Computed values

| Compound | Space group | Functional | Result |
|---|---|---|---|
| LiHg2AlSe4 | I-4 | PBEsol | lattice constant a 5.873 Å; lattice constant c 11.92 Å; density 6.066 g/cm³; mean distance to the nearest neighbour 2.483 Å |
| MoRb2OCl5 | I4mm, No. 107 | OFR2 | net magnetic moment 0.11 μB per atom |
| Hg2Zn2SSe3 | R3m | Stillinger-Weber (force field) | bulk modulus 64 GPa |
| VScB2O6 | R-3, No. 148 | r2SCAN | formation energy -2.95 eV per atom |